Calculated properties

Ta3NbMo2 in P4/mmm by PET-OMat-S (machine-learned potential) => formation energy per atom -0.12 eV per atom